Computed values

rhombohedral iron palladium (FePd) (No. 166) | PET-OMat-S (machine-learned potential) (remark: without LO-TO splitting) | highest optical phonon frequency at Γ 237 1/cm
Li2MnN2 (P-3m1), -1.5% uniaxial strain along [1-100] | GGA-PBEsol | largest local spin magnetic moment μ$_{spin}$ 2.467 μ_B | strain energy E$_s$ 1.827 meV atom⁻¹ | uniaxial normal stress (compression negative) -4.740 GPa
trigonal CSi$_3$ (No. 156), pressurized to 1.5 GPa | r²SCAN | mean atomic volume 15.4 Å^3/atom
Mg4S3Te (Cm), at 4 GPa | GGA-PBE | mean atomic volume 23.7 Å^3/atom